Crystal, Symmetry, Method, Result, experiment
KRh3Pb2, P6/mmm, r2SCAN, total magnetic moment per atom 0.00 Bohr magnetons per atom, -
MnZn3, P63/mmc, r2SCAN, largest atom-resolved magnetic moment 3.73 μB; magnetization 0.76 T; abs(P(E_F)) 31 %; energy change from FM to the most stable non-FM ordering 23 meV per magnetic atom, "MnZn3 (α): ordered moment 2.5 μB (for Mn, neutron diffraction)"
CuMn2F6, P21/c, r2SCAN, calculated lowest direct bandgap 0.46 eV, -
LaCd3P3, P63/mmc, HSE06, calculated lowest direct bandgap 1.53 eV, -
K2PdTeO5, Imma, r2SCAN, total magnetic moment per atom 0.00 Bohr magnetons per atom, -
Cs2SrBr4, Pbam, r²SCAN+rVV10, total magnetic moment per atom 0.00 Bohr magnetons per atom, -
AuAlO2, I41/a, r²SCAN+rVV10, heat of formation -1.69 eV/atom, -
AgRhF6, P-1, r²SCAN+rVV10, average volume per atom 12.9 A^3/atom, -
LiCa10In, I4/mmm, r2SCAN, ρ_calc 1.88 g/cm^3; decomposition energy ΔE_d (compound minus competing phases) 18 meV atom⁻¹; E_coh 2.18 eV/atom; D(E_F) 1.00 per eV per atom, -
KMnZrF7, Cmcm, r²SCAN+U, ρ_calc 3.56 g/cm^3; decomposition energy ΔE_d (compound minus competing phases) 2 meV atom⁻¹, -
double perovskite Ba2ScNbO6, Fm-3m, r²SCANh, calculated lowest direct bandgap 4.07 eV; ρ_calc 6.08 g/cm^3; decomposition energy ΔE_d (compound minus competing phases) -92 meV atom⁻¹, -
Fe3VO6, P-1, r²SCAN+U, largest atom-resolved magnetic moment 3.91 μB; energy change from FM to the most stable non-FM ordering -195.2 meV per magnetic atom, -